With LDA, we obtain for (Mg, Zr)-codoped w-GaN with Mg on 25% and Zr on 25% of cation sites (σ = 0, monodomain, single SQS configuration, Ga24Mg12Zr12N48) (remark: not checked against measurements) a piezoelectric constant e33 of 3.02 C/m², a piezoelectric constant e31 of -0.59 C/m², a piezoelectric constant e15 of -0.30 C/m² and an e31,f piezoelectric coefficient of a substrate-clamped film of -2.84 C/m².

With HSE06, we obtain for the point defect Mg_C in diamond (C) (charge -1, spin 1/2, about C3v symmetry, nucleus: C with 4 C at 1.52 to 1.54 Å, 3.68 Å from the atom with the most spin, mean of 3 alike) a ¹³C Fermi contact term a of 7.39 MHz, a dipolar ¹³C hyperfine coupling constant T (A∥ = a_iso + 2T) of 1.57 MHz, a net spin within the atom's Voronoi cell of 0.010 electrons, a net s-electron spin within the atom's projector augmented-wave sphere of 0.001 electrons and an integrated p spin density inside the atomic PAW sphere of 0.006 electrons.

Calculations on one gold atom on an unsupported 1H-MoS2 monolayer with two neighbouring sulfur vacancies on the upper side with rev-vdW-DF2 on r2SCAN+rVV10 geometries (remark: not checked against measurements) yield an out-of-plane diffusion barrier across the sheet from the top side, from the landing site of 5.01 eV and a permeation barrier through the sheet from the lower side, relative to the adsorption site where the atom lands of 3.05 eV.

Calculations on an O atom (bonded to 1 In, 1 Ga and 2 Zn; 2.98 Å from the defect) at an O vacancy holding two H (charge 0; as two H on metals; the missing O was bonded to 1 Ga and 3 Zn; nearest metals Ga at 1.8 Å, Zn at 2.0 Å, Zn at 2.2 Å, Zn at 2.2 Å and Ga at 3.0 Å) in non-crystalline In–Ga–Zn oxide with [In]:[Ga]:[Zn] = 1:3:2 with r2SCAN (remark: such values missed their lab check; a learned potential made the glass) yield a ¹⁷O C_Q of -2.79 MHz and a ηQ of 0.19.

With r2SCAN+rVV10, we obtain for an isolated slab with 8 metal-atom layers built from bulk P21/c HfO2 in the (110) orientation (H2O uptake: 1 per 38 Å² per face) (remark: not checked against measurements) a mean bond length in cation plane 1 from each surface, averaged over both sides of 2.082 Å, a mean bond length in cation plane 2 from each surface, averaged over both sides of 2.126 Å, a mean bond length in cation plane 3 from each surface, averaged over both sides of 2.119 Å and a mean bond length in cation plane 4 from each surface, averaged over both sides of 2.124 Å.

With PW6B95-D3(BJ)//ωB97X-D3(BJ) (ωB97X-V for some structures), we obtain for the gas-phase ligand exchange Ru(acac)2(CO)2 + SiH2Cl2 → Ru(acac)Cl(CO)2 + SiH2ClOC(CH3)(CHC(CH3)(O)) (acac: acetylacetonate) (remark: not checked against measurements) a H(TS) − H(separated reactants) at 298 K on the singlet (S = 0) surface of 72.5 kJ/mol.

With r2SCAN+rVV10//rev-vdW-DF2, we obtain for the reaction cyclo[C(CC)CCHCHCHCH]* → cyclo[C(CC)CCCHCHCH]* + H* on Ru(10-15) (remark: not checked against measurements) an energy of reaction with all species adsorbed separately of 0.01 eV.

With r2SCAN+rVV10, we obtain for initially bare β-Si3N4(10-10), after adsorbing 6.8 HF per nm² (1.32 nm² cell) (remark: a rebuilt layer, which a real surface needn't reach; from a provisional projection) an average F–Si ICOHP of added F bonded to 1 Si of -8.77 eV and a mean F-Si bond order (ICOBI) for added F bonded to 1 Si of 0.65.

Calculations on an isolated neutral Cr–Pd atom pair (lowest-energy state found, with respect to the isolated atoms) with scalar-relativistic Hartree-Fock (remark: not checked against measurements) yield an interaction energy at a separation of 0.25 Å of 11237.3 eV, an interaction energy at a separation of 0.3 Å of 7276.3 eV, an interaction energy at a separation of 0.35 Å of 4885.6 eV, an interaction energy at a separation of 0.4 Å of 3409.7 eV, an interaction energy at a separation of 0.45 Å of 2446.4 eV and an interaction energy at a separation of 0.5 Å of 1803.3 eV.

With transition-state theory on optB88-vdW//r2SCAN+rVV10 (no better than guessing on published processes), we obtain for the initial uptake of SiH2Cl2 with no inhibitor on clean Ge(100)-p(2×2) with buckled dimers vs. amorphous Al2O3 with 7.2 OH/nm² (gas-phase precursor at a pressure of 10 Pa) (remark: r2SCAN+rVV10 missed its lab check on sticking probabilities; first steps on ideal surfaces, not a film's selectivity; one patch of a glass that a learned potential made; the limits are for a further step that takes 1 s or no time; the slab has a lower form; this approach missed its lab check on selectivity; uptake on Al2O3 may be too high) a lower-bound log10 uptake selectivity (rate on bare Ge over rate on Al2O3) at 400 °C of -6.2, a lower-bound log10 uptake selectivity (rate on bare Ge over rate on Al2O3) at 500 °C of -7.2, a lower-bound log10 uptake selectivity (rate on bare Ge over rate on Al2O3) at 600 °C of -7.8, a high end of the range of log10(rate of uptake on adsorbate-free Ge / rate on Al2O3) at 400 °C of -3.7, a high end of the range of log10(rate of uptake on adsorbate-free Ge / rate on Al2O3) at 500 °C of -3.5 and a high end of the range of log10(rate of uptake on adsorbate-free Ge / rate on Al2O3) at 600 °C of -3.2.

Calculations on the point defect Co_Mo in molybdenum carbide (Mo2C) (space group #60) with optB86b-vdW on r2SCAN geometries (remark: not checked against measurements) yield a heat of solution of cobalt (references: bulk Co and bulk Mo) of 1.11 eV.

Calculations on the point defect Ba_Si in 4H-SiC (4H structure, k site of the Si sublattice, defect charge -2) with HSE06 (remark: from a small supercell, whose images affect the defect strongly) yield an on-site force constant of Ba along the softest direction of 17.5 eV/Å², an on-site force constant of Ba along the intermediate principal axis of 17.5 eV/Å² and a maximum principal value of the onsite force-constant tensor Φii of the barium atom of 20.2 eV/Å².

Calculations on Hf-doped Cu(100) (one substitutional Hf in the topmost layer) with r2SCAN+rVV10 on rescaled rev-vdW-DF2 geometries (remark: the same calculation in rev-vdW-DF2 missed its lab check on pure metals) yield a substitution energy of Hf for Cu relative to bulk Hf and bulk Cu of 0.42 eV and a segregation energy relative to the equivalent site 5.4 Å below the surface (negative if this site is favored) of 0.13 eV.

Calculations on an O atom (bonded to 3 Ga; to 4 Ga without the defect; 2.28 Å from the defect) at an O vacancy (charge 0; the missing O was bonded to 3 Ga; nearest metals Ga at 1.5 Å, Ga at 1.9 Å, Ga at 2.5 Å, Ga at 3.1 Å and Ga at 3.5 Å) in amorphous Ga-Zn oxide (Ga:Zn = 5:1) with r2SCAN (remark: not checked against measurements; a learned potential made the glass; with the core hole its sign may differ) yield an initial-state O 1s binding energy relative to the average for oxygen in the defect-free film of 0.17 eV and an initial-state O 1s core-level binding energy shift relative to the same atom in the defect-free structure of -0.10 eV.

Calculations on Cr on Ni's site at the 1/2⟨110⟩ edge dislocation in Ni (space group #225) (b = 1/2⟨110⟩, line direction ⟨112⟩, slip plane (111), defect spacing of 8.7 Å along the line) with RPBE yield a shortest interatomic distance to Cr in the bulk crystal of 2.52 Å and a Lowdin charge of Cr, bulk of 0.23 e.

With r2SCAN, we obtain for LaNiP (space group P63/mmc) (r2SCAN structure) a G/A (ballistic) across (0001) of 0.152 ×10¹⁵ S/m², a G/A (ballistic) across (10-10) of 0.331 ×10¹⁵ S/m², a G/A (ballistic) across (11-20) of 0.331 ×10¹⁵ S/m² and a G/A (ballistic) across (10-11) of 0.325 ×10¹⁵ S/m².